First-principles data

Formula, Space group, Case, Method, Remark, Substitution energy E_sub [eV]
hafnium germanide (Hf₃Ge₂), "P4/mbm, tetragonal", "Mn(Ge) defect, 1/12 substitution", HSE06, doubtful: it includes the strain energy of another functional's geometry, 2.58
zinc oxide (ZnO), -, "Be(Zn) defect, 1/18 substitution", HSE06, doubtful: it includes the strain energy of another functional's geometry, -2.03
CdGePAs, "C2, monoclinic", "Sb(Ge) defect, 1/10 substitution", LDA, doubtful: it includes the strain energy of another functional's geometry, 1.08
InGaSe3, P21/m, "Mg substituting for In, 1 in 8", rVV10, -, -0.81
La4SbSe3, Pmmm, "S substituting for Se (site 2 of 2), 1 in 12", PET-MAD-S 1.6 (machine-learned potential), -, -0.18
Ba-Au-Cu compound BaAuCu, "P-6m2, hexagonal", "Ni(Au) defect, 1/8 substitution", r2SCAN, doubtful, 1.72
Sn₂Mg₂GeO₈, "C2/m, monoclinic", "Ga(Sn) defect, 1/4 substitution", PBEsol, -, 1.18
K2TeS3, P21/c, "Se substituting for Te, 1 in 4", PET-OMat-S+D3(BJ) (machine-learned potential), -, 0.60